Simulation summary

crystal & system & theory & ECN of Zn & average bond length of Zn [angstrom] & ECN of Ca & average bond length of Ca [angstrom] & ECN of S & average bond length of S [angstrom] \\
\hline
Ca-substituted ZnS in the zinc blende structure, with a Ca cation site fraction of 16.7% & zero stress, one Zn₄₀Ca₈S₄₈ special quasirandom structure (SQS) & r²SCAN+rVV10 & 4.0 & 2.340 & 4.0 & 2.660 & 3.8 & 2.364 \\